Calculated properties

According to r2SCAN, monoclinic Sr2RhGa2 in C2/m has an average Sr Bader charge of 1.29 e, an average Rh Bader charge of -1.31 e and an average Ga Bader charge of -0.64 e.
At the r2SCAN level, Y2Pt3Al9 in C2/c shows an average Y Bader charge of 1.45 e, an average Pt Bader charge of -4.65 e and an average Al Bader charge of 1.23 e.
According to r2SCAN+U, monoclinic YCu2F6 in C2/m has an average Y Bader charge of 2.42 e, an average Cu Bader charge of 1.13 e and an average F Bader charge of -0.78 e.
According to r2SCAN, orthorhombic Ag7Ga2Al2 in Imm2 has an average Ag Bader charge of -0.34 e, an average Ga Bader charge of 0.17 e and an average Al Bader charge of 1.01 e.
At the r2SCAN level, La2IrPt in P-3m1 shows an average La Bader charge of 1.44 e, an average Ir Bader charge of -1.49 e and an average Pt Bader charge of -1.40 e.
According to r2SCAN, orthorhombic MoNiPt2 in Pmmm has an average Mo Bader charge of 1.02 e, an average Ni Bader charge of 0.20 e and an average Pt Bader charge of -0.61 e.
At the r2SCAN+U level, Rb2PaNp3O12 in P-1 shows an average Rb Bader charge of 0.92 e, an average Pa Bader charge of 2.99 e, an average Np Bader charge of 2.83 e and an average O Bader charge of -1.11 e.
At the r2SCAN level, monoclinic Sc2IrGe3 in Cm shows an average Sc Bader charge of 1.55 e, an average Ir Bader charge of -1.66 e and an average Ge Bader charge of -0.48 e.
According to r2SCAN+rVV10, monoclinic Rb6I2BrCl2 in C2/m has an average Rb Bader charge of 0.80 e, an average I Bader charge of -0.84 e, an average Br Bader charge of -0.86 e and an average Cl Bader charge of -0.88 e.
According to r2SCAN+rVV10, monoclinic Ca3BiP in C2/c has an average Ca Bader charge of 1.41 e, an average Bi Bader charge of -2.05 e and an average P Bader charge of -2.17 e.
At the r2SCAN level, tetragonal Ag6GeO4(SO4) in I4_1/amd shows an average Ag Bader charge of 0.63 e, an average Ge Bader charge of 2.41 e, an average S Bader charge of 4.03 e and an average O Bader charge of -1.28 e.
According to r2SCAN+U, triclinic FeCr2TiO6 in P1 has an average Fe Bader charge of 1.49 e, an average Cr Bader charge of 1.87 e, an average Ti Bader charge of 2.35 e and an average O Bader charge of -1.27 e.
According to r2SCAN, trigonal BaPtPuO6 in P-31c has an average Ba Bader charge of 1.70 e, an average Pt Bader charge of 1.62 e, an average Pu Bader charge of 2.62 e and an average O Bader charge of -0.99 e.
At the r2SCAN level, Sc5In2Te2 in Cmce shows an average Sc Bader charge of 1.41 e, an average In Bader charge of -1.91 e and an average Te Bader charge of -1.61 e.
At the r2SCAN+rVV10 level, KGeSe3 in P-1 shows an average K Bader charge of 0.83 e, an average Ge Bader charge of 1.02 e and an average Se Bader charge of -0.62 e.
At the r2SCAN+rVV10 level, HfCl4 in P2/c shows an average Hf Bader charge of 2.46 e and an average Cl Bader charge of -0.61 e.
At the r2SCAN+rVV10 level, monoclinic Cs3LaPm2S6 in C2/m shows an average Cs Bader charge of 0.79 e, an average La Bader charge of 1.93 e, an average Pm Bader charge of 1.96 e and an average S Bader charge of -1.37 e.
According to r2SCAN, monoclinic ErO(OH) has an average Er Bader charge of 2.20 e, an average O Bader charge of -1.38 e and an average H Bader charge of 0.56 e.
At the r2SCAN+U level, monoclinic K3MoF8 in C2/c shows an average K Bader charge of 0.91 e, an average Mo Bader charge of 2.98 e and an average F Bader charge of -0.71 e.
At the r2SCAN level, orthorhombic Y6Ru5Pd in Immm shows an average Y Bader charge of 1.53 e, an average Ru Bader charge of -1.55 e and an average Pd Bader charge of -1.39 e.
According to r2SCAN, Y6PtP2Se3 in C2/m has an average Y Bader charge of 1.79 e, an average Pt Bader charge of -2.23 e, an average P Bader charge of -2.01 e and an average Se Bader charge of -1.50 e.
According to r2SCAN, rhombohedral ordered Sr0.5Ca0.5LaIn2 in R-3m has an average Sr Bader charge of 1.27 e, an average Ca Bader charge of 1.33 e, an average La Bader charge of 1.24 e and an average In Bader charge of -1.27 e.
According to r2SCAN, Gd4MgIr in F-43m has an average Gd Bader charge of 0.79 e, an average Mg Bader charge of -0.64 e and an average Ir Bader charge of -2.51 e.
According to r2SCAN+rVV10, monoclinic C7H6N4 in P2_1/c has an average C Bader charge of 0.18 e, an average H Bader charge of 0.10 e and an average N Bader charge of -0.46 e.
At the r2SCAN level, orthorhombic FeNi2Cu in Pmmm shows an average Fe Bader charge of 0.43 e, an average Ni Bader charge of -0.20 e and an average Cu Bader charge of -0.04 e.
At the r2SCAN level, ScHfRhPt in F-43m shows an average Sc Bader charge of 1.63 e, an average Hf Bader charge of 1.73 e, an average Rh Bader charge of -1.44 e and an average Pt Bader charge of -1.92 e.
At the r2SCAN level, tetragonal Ba2Pd4AuSb3 in P-4m2 shows an average Ba Bader charge of 1.32 e, an average Pd Bader charge of -0.51 e, an average Au Bader charge of -0.46 e and an average Sb Bader charge of -0.05 e.
At the r2SCAN level, tetragonal Pd3CuZn4 in P4/mmm shows an average Pd Bader charge of -0.48 e, an average Cu Bader charge of -0.17 e and an average Zn Bader charge of 0.40 e.
At the r2SCAN level, rhombohedral LaFeCo2 in R-3m shows an average La Bader charge of 1.38 e, an average Fe Bader charge of -0.21 e and an average Co Bader charge of -0.59 e.
According to r2SCAN, orthorhombic CaCoIr in Imma has an average Ca Bader charge of 1.32 e, an average Co Bader charge of -0.08 e and an average Ir Bader charge of -1.24 e.
According to r2SCAN+rVV10, tetragonal Cs2NbSeBr5 in I4mm has an average Cs Bader charge of 0.85 e, an average Nb Bader charge of 2.03 e, an average Se Bader charge of -0.65 e and an average Br Bader charge of -0.61 e.
At the r2SCAN level, orthorhombic Sc2S3 in Pnma shows an average Sc Bader charge of 1.88 e and an average S Bader charge of -1.25 e.